First-principles data

GAM gives HfTiSnSe3S3 [Cm] (remark: doubtful: it includes the strain energy of another functional's geometry) a mixing enthalpy with respect to Cm HfTiSnS6 and Cm HfTiSnSe6 of 14.57 meV/atom.